Relaxed structures from a DFT study of the reaction OH* + H2S → SH* + H2O (surface group's replacement) on hydroxylated wurtzite ZnO(0001), with 5.6 bridging OH per nm²

They can include metastable forms and reference structures, such as a clean host or a free molecule. Learned potentials proposed many of the starting structures, and made any amorphous part.

A slab (H12O53SZn48), relaxed in r2SCAN+rVV10 with the first 54 atoms held:
114
Lattice="11.174 0 0 -5.587 9.677 0 0 0 27.5" pbc="T T F"
H 0.863 1.576 6
H 6.45 1.576 6
H 0.863 4.802 6
H 6.45 4.802 6
H 0.863 8.027 6
H 6.45 8.027 6
O 0.86 1.577 6.964
O 6.447 1.577 6.964
O 3.672 3.197 6.997
O 9.259 3.197 6.997
O 0.86 4.803 6.964
O 6.447 4.803 6.964
O -1.915 6.423 6.997
O 3.672 6.423 6.997
O 0.86 8.028 6.964
O 6.447 8.029 6.964
O -1.915 9.648 6.997
O 3.672 9.648 6.997
Zn 4.475 1.585 7.592
Zn 10.062 1.585 7.592
Zn 1.898 3.19 7.626
Zn 7.486 3.19 7.626
Zn -1.112 4.81 7.592
Zn 4.475 4.81 7.592
Zn -3.688 6.416 7.626
Zn 1.898 6.416 7.626
Zn -1.112 8.036 7.592
Zn 4.475 8.036 7.592
Zn -3.688 9.642 7.626
Zn 1.898 9.642 7.626
O 4.606 1.587 9.586
O 10.193 1.587 9.586
O 1.752 3.179 9.559
O 7.339 3.179 9.559
O -0.981 4.812 9.586
O 4.606 4.812 9.586
O 1.752 6.405 9.559
O 7.339 6.405 9.559
O -0.981 8.038 9.586
O 4.606 8.038 9.586
O -3.836 9.63 9.559
O 1.752 9.63 9.559
Zn 3.638 3.2 10.166
Zn 9.225 3.2 10.166
Zn -1.949 6.425 10.166
Zn 3.638 6.425 10.166
Zn -1.949 9.651 10.166
Zn 3.638 9.651 10.166
Zn 0.864 1.565 10.272
Zn 6.451 1.565 10.272
Zn 0.864 4.791 10.272
Zn 6.451 4.79 10.272
Zn 0.864 8.016 10.272
Zn 6.451 8.016 10.272
O 3.607 3.181 12.123
O 9.181 3.21 12.131
O -2.015 6.419 12.114
O 3.562 6.419 12.139
O -1.993 9.627 12.133
O 3.604 9.657 12.124
O 0.89 1.554 12.223
O 6.48 1.594 12.223
O 0.889 4.798 12.247
O 6.458 4.793 12.221
O 0.884 8.028 12.247
O 6.457 8.033 12.222
Zn 4.568 1.562 12.685
Zn 10.151 1.599 12.688
Zn -1.04 4.83 12.704
Zn 4.553 4.811 12.692
Zn -1.043 8.007 12.712
Zn 4.551 8.029 12.689
Zn 1.801 3.158 12.904
Zn 7.355 6.413 12.931
Zn 1.798 9.664 12.911
Zn 7.379 3.204 12.963
Zn 1.769 6.415 12.974
Zn -3.797 9.622 12.961
O 4.564 1.526 14.613
O 10.145 1.637 14.616
O 4.487 4.808 14.619
O -1.038 4.89 14.631
O -1.055 7.942 14.642
O 4.483 8.033 14.616
O 7.423 0.029 14.909
O 1.844 3.113 14.903
O 7.303 6.418 14.89
O 7.412 3.224 14.961
O -3.767 9.608 14.963
O 1.722 6.416 15.067
Zn 9.329 0.013 15.3
Zn 3.749 3.15 15.3
Zn -1.847 3.257 15.337
Zn -1.849 9.588 15.325
Zn 0.74 4.688 15.415
Zn 3.686 6.42 15.353
Zn 0.718 8.134 15.444
Zn -1.992 6.408 15.466
Zn 0.707 1.545 15.566
Zn 6.301 1.611 15.566
Zn 6.25 4.822 15.574
Zn 6.243 8.011 15.562
O 5.306 3.174 16.676
O -0.219 3.289 16.665
O 5.257 6.424 16.701
O -0.227 9.568 16.666
O 5.301 9.671 16.679
H 10.763 0.023 17.631
H 5.195 3.158 17.63
H -0.364 3.496 17.594
H -0.329 9.352 17.598
S -1.406 6.228 17.668
H 5.175 6.422 17.659
H -2.007 7.346 18.113

A slab (H12O53SZn48), relaxed in r2SCAN+rVV10 with the first 54 atoms held:
114
Lattice="11.174 0 0 -5.587 9.677 0 0 0 27.5" pbc="T T F"
H 0.863 1.576 6
H 6.45 1.576 6
H 0.863 4.802 6
H 6.45 4.801 6
H 0.863 8.027 6
H 6.45 8.027 6
O 0.86 1.577 6.964
O 6.447 1.577 6.964
O 3.672 3.197 6.997
O 9.259 3.197 6.997
O 0.86 4.803 6.964
O 6.447 4.803 6.964
O -1.915 6.423 6.997
O 3.672 6.423 6.997
O 0.86 8.028 6.964
O 6.447 8.029 6.964
O -1.915 9.648 6.997
O 3.672 9.649 6.997
Zn 4.475 1.585 7.592
Zn 10.062 1.585 7.592
Zn 1.898 3.19 7.625
Zn 7.486 3.19 7.625
Zn -1.112 4.81 7.592
Zn 4.475 4.81 7.592
Zn -3.689 6.416 7.625
Zn 1.899 6.416 7.625
Zn -1.112 8.036 7.592
Zn 4.475 8.036 7.592
Zn -3.689 9.642 7.625
Zn 1.898 9.642 7.625
O 4.606 1.587 9.586
O 10.193 1.587 9.586
O 1.751 3.179 9.559
O 7.339 3.179 9.559
O -0.981 4.812 9.586
O 4.606 4.812 9.586
O 1.752 6.405 9.559
O 7.339 6.405 9.559
O -0.981 8.038 9.586
O 4.606 8.038 9.586
O -3.836 9.63 9.559
O 1.751 9.63 9.559
Zn 3.638 3.2 10.166
Zn 9.225 3.2 10.166
Zn -1.949 6.425 10.166
Zn 3.638 6.425 10.166
Zn -1.949 9.651 10.166
Zn 3.638 9.651 10.166
Zn 0.864 1.565 10.272
Zn 6.451 1.565 10.272
Zn 0.864 4.791 10.272
Zn 6.451 4.79 10.272
Zn 0.864 8.016 10.272
Zn 6.451 8.016 10.272
O 3.62 3.136 12.144
O 9.209 3.25 12.142
O -1.996 6.443 12.119
O 3.606 6.408 12.142
O -1.994 9.621 12.119
O 3.604 9.656 12.146
O 0.863 1.581 12.203
O 6.449 4.794 12.202
O 0.925 8.027 12.246
O 6.433 8.025 12.192
O 6.457 1.588 12.262
O 0.869 4.784 12.257
Zn 10.143 1.609 12.7
Zn 4.554 4.779 12.699
Zn -1.016 8.031 12.718
Zn 4.541 1.512 12.781
Zn -1.044 4.875 12.779
Zn 4.562 8.031 12.757
Zn 1.804 3.149 12.905
Zn 7.395 3.228 12.901
Zn 1.806 6.385 12.924
Zn 7.348 6.427 12.89
Zn -3.824 9.623 12.887
Zn 1.805 9.663 12.929
O 10.091 1.683 14.63
O 4.499 4.707 14.628
O -0.903 8.03 14.631
O -1.063 5.031 14.743
O 4.514 8.033 14.686
O 4.524 1.359 14.75
O 7.281 6.396 14.811
O -3.888 9.652 14.807
O 1.844 3.099 14.907
O 7.438 3.28 14.9
O 7.407 0.056 15.007
O 1.822 6.318 14.981
Zn 9.365 0.016 15.34
Zn 3.749 3.066 15.333
Zn -1.832 3.327 15.338
Zn 3.77 6.373 15.346
Zn 0.882 8.02 15.322
Zn 6.354 1.71 15.381
Zn 0.764 4.681 15.402
Zn 0.692 1.531 15.519
Zn 6.271 4.843 15.527
Zn -2.042 6.596 15.47
Zn -2.037 9.463 15.477
Zn 6.371 8.026 15.722
O 10.895 0.054 16.707
O 5.371 3.056 16.672
O -0.23 3.355 16.68
O 5.3 6.339 16.707
S -2.526 8.028 17.257
O 0.531 7.934 17.379
H -0.48 7.953 17.472
H 5.288 2.986 17.627
H -0.322 3.499 17.626
H 10.849 0.113 17.664
H 5.235 6.296 17.664
H 0.852 8.671 17.907
